| Formula | Space group | System | Method | Result |
|---|---|---|---|---|
| Cd2Zn4SeS5 | P1, No. 1 | +3% axial strain along [001] at fixed cross-section | HSE06 | computed Eg 2.48 eV |
| ordered Mg0.75Hg0.25Se | Pm-3m, No. 221 | - | r2SCAN | theoretical density 5.685 g/cm^3; average nearest-neighbor distance 2.781 angstrom; cell length a 5.563 angstrom; average distance between Mg and its 6 nearest neighbours 2.781 angstrom; average distance between Hg and its 6 nearest neighbours 2.781 angstrom |
| Hf5W | P4/mmm | - | GAM | C33 136.7 GPa; C44 88.06 GPa; polycrystalline Poisson's ratio ν (Hill average) 0.304; vL (polycrystal) 3.738 km s⁻¹; S-wave velocity of the polycrystalline material 1.984 km s⁻¹; Debye characteristic temperature from elastic data 237.4 K |
| CuCd2GaTe4 (copper cadmium gallium telluride) | I-42m, No. 121 | - | LDA | atomic volume 29.8 Å3/atom |
| Ca-La-Zn-In compound CaLaZn3In | P3m1, No. 156 | in the unit cell of BaLaZn3In | PBEsol | near-Fermi-level density of states (DOS, window half-width ≈ 0.2 eV) 0.718 states/eV per atom |
| AgLiIn2Se4 (silver lithium indium selenide) | I-4, No. 82 | - | PET-OMat-S (machine-learned potential) | E_form -0.66 eV per atom |
| TiMo2Si2C5 | P3m1 | - | LDA | atomic volume 11.4 Å3/atom |
| Ta-Ru-Ir-Cu compound TaRuIrCu | Pmmm, No. 47 | - | PBEsol | atomic volume 14.0 Å3/atom |